Computed values

compound & space group & system & functional & result \\
\hline
Nb3WSeTe7 & R3m & - & rev-vdW-DF2 & energy of formation -0.37 eV per atom \\
wurtzite CuH & - & (0001) biaxial strain, ε = -2.4% & SevenNet-l3i5+D3(BJ) (machine-learned potential) & energy relative to the unstrained cell 3.097 meV/atom; mean in-plane stress, positive in tension -2.384 GPa \\